Simulation summary

Neutral Ti on the Sn site (Ti_Sn) in Ti4SnC2Se (P-6m2) (supercell of 32 atoms) was studied in PBEsol, where its density of states within about 0.4 eV of the Fermi level equals 0.528 states/eV per atom.